Simulation summary

- Zn2TiO4 (P4322), Si substituting for Zn (6-fold site), 1 in 8: r2SCAN+rVV10 total magnetization of the cell 2 μ_B, maximum local spin moment 0.665 μ_B
- FrCuCl3 (C2/c, monoclinic): PBEsol maximum local spin moment 0.509 μ_B
- V5B2P (I4/mcm, tetragonal): LDA density of states within about 0.4 eV of the Fermi energy 0.382 states/eV per atom
- Pd2AgCu3 (P4/mmm, tetragonal): HSE06 density of states within about 0.2 eV of the Fermi energy 0.168 states/eV per atom
- RbIrTe2 (R-3m, rhombohedral): PBEsol (remark: doubtful) directionally averaged hole effective mass (harmonic mean) 0.986 m_0
- NbSnS2Se2 (C2/m): r2SCAN+D3(BJ) unit cell dimension a 13.49 angstrom, cell length b 3.590 angstrom, lattice parameter c 6.598 angstrom, mass per unit volume 5.107 g/cc, mean nearest-neighbour distance 2.556 angstrom, angle β between the conventional lattice vectors a and c 118.0 degrees
- CrAl2, (001)-cut slab, thickness of about 12 Å, with substitution of the outermost Al by In: HSEsol net magnetization 1.1 μB per atom
- Cs3IrH6 (Fm-3m, cubic): HISS+SOC computed band gap Eg 4.3 eV
- CdAs2 (I4122), Sr substituting for Cd, 1 in 16: LDA computed largest spacing between adjacent energy levels near the Fermi level 0.332 eV, computed energy gap between occupied and unoccupied states 0.332 eV [measured: undoped CdAs2 (tetragonal, I4122): band gap = 1.0 eV]
- Ta2TiNb3Mo10 (Amm2, orthorhombic): HSE06 density of states within about 0.4 eV of the Fermi energy 0.550 states/eV per atom, ΔE_mix vs. I4/mmm TaNb2Mo5 and I4/mmm TaTi2Mo5 -6.303 meV atom⁻¹
- NbRh2Cu (P4/mmm), Li substituting for Cu, 1 in 8: HISS density of states within about 0.4 eV of the Fermi energy 0.174 states/eV per atom
- tellurium(VI) oxide (TeO3) (P6_322, hexagonal), neutral O vacancy (V_O), 48-site supercell, μ_O at the O-rich limit: PBEsol formation energy 1.6 eV